According to GGA-PBEsol, GaAl2PAs2(100) surface (space group Immm, No. 71) (film 5.4 angstroms in thickness) has a density of states within about 0.2 eV of the Fermi energy of 0.481 states/eV per atom.